## Na3HoCl6 (space group P21/c)
r²SCAN+rVV10 results
remark: without LO-TO splitting
maximum zone-center phonon frequency (no LO-TO splitting): 280 cm⁻¹

## beta-HfB2O5
r2SCAN results
remark: without LO-TO splitting
maximum zone-center phonon frequency (no LO-TO splitting): 1152 cm⁻¹

## BaMnIrO6 (space group #149)
r²SCAN+U results
remark: without LO-TO splitting
maximum zone-center phonon frequency (no LO-TO splitting): 715 cm⁻¹

## Na3RhH6 (space group #62)
r2SCAN results
remark: without LO-TO splitting
maximum zone-center phonon frequency (no LO-TO splitting): 2006 cm⁻¹

## CaFeTi2O6 (space group #137)
r²SCAN+U results
remark: has imaginary modes; without LO-TO splitting
maximum zone-center phonon frequency (no LO-TO splitting): 777 cm⁻¹

## BaSbBr (space group #11)
r²SCAN+rVV10 results
remark: without LO-TO splitting
maximum zone-center phonon frequency (no LO-TO splitting): 146 cm⁻¹

## KCuAlF6 (space group #62)
r2SCAN results
remark: has imaginary modes; without LO-TO splitting
maximum zone-center phonon frequency (no LO-TO splitting): 684 cm⁻¹

## GaBF4 (space group #62)
r2SCAN results
remark: without LO-TO splitting
maximum zone-center phonon frequency (no LO-TO splitting): 1147 cm⁻¹

## SrCaHf2O6 (space group #44)
r2SCAN results
remark: without LO-TO splitting
maximum zone-center phonon frequency (no LO-TO splitting): 816 cm⁻¹

## TiTaV2O6 (space group #1)
r²SCAN+U results
remark: without LO-TO splitting
maximum zone-center phonon frequency (no LO-TO splitting): 702 cm⁻¹

## BaNiSn3 (space group I4mm)
r2SCAN results
remark: without LO-TO splitting
maximum zone-center phonon frequency (no LO-TO splitting): 192 cm⁻¹

## LaAl3(BO3)4 (space group #155)
r2SCAN results
remark: without LO-TO splitting
maximum zone-center phonon frequency (no LO-TO splitting): 1370 cm⁻¹

## Cd4SeS3 (space group Pmn21)
r²SCAN+rVV10 results
remark: without LO-TO splitting
maximum zone-center phonon frequency (no LO-TO splitting): 295 cm⁻¹

## Sr2AuScO6 (space group #225)
r2SCAN results
remark: has imaginary modes; without LO-TO splitting
maximum zone-center phonon frequency (no LO-TO splitting): 794 cm⁻¹

## Ba2CoInO5 (space group #4)
r²SCAN+U results
remark: without LO-TO splitting
maximum zone-center phonon frequency (no LO-TO splitting): 708 cm⁻¹

## MnSb4SeS6 (space group #12)
r²SCAN+rVV10 results
remark: has imaginary modes; without LO-TO splitting
maximum zone-center phonon frequency (no LO-TO splitting): 324 cm⁻¹

## LaCuTeS (space group #14)
r2SCAN results
remark: without LO-TO splitting
maximum zone-center phonon frequency (no LO-TO splitting): 279 cm⁻¹

## orthorhombic MgC2O4·2H2O
r²SCAN+rVV10 results
remark: has imaginary modes; without LO-TO splitting
maximum zone-center phonon frequency (no LO-TO splitting): 3508 cm⁻¹

## C2H3K2O5P (space group #14)
r²SCAN+rVV10 results
remark: without LO-TO splitting
maximum zone-center phonon frequency (no LO-TO splitting): 3088 cm⁻¹

## PbYCuS3 (space group Pnma)
r2SCAN results
remark: without LO-TO splitting
maximum zone-center phonon frequency (no LO-TO splitting): 301 cm⁻¹

## CaMnO2 (space group Pmmn)
r²SCAN+U results
remark: without LO-TO splitting
maximum zone-center phonon frequency (no LO-TO splitting): 485 cm⁻¹

## CuAl (space group Pmma)
r2SCAN results
remark: without LO-TO splitting
maximum zone-center phonon frequency (no LO-TO splitting): 328 cm⁻¹

## BaSrAg2S2F2 (space group #99)
r2SCAN results
remark: without LO-TO splitting
maximum zone-center phonon frequency (no LO-TO splitting): 305 cm⁻¹

## K2Zr(BO3)2 (space group #166)
r2SCAN results
remark: without LO-TO splitting
maximum zone-center phonon frequency (no LO-TO splitting): 1217 cm⁻¹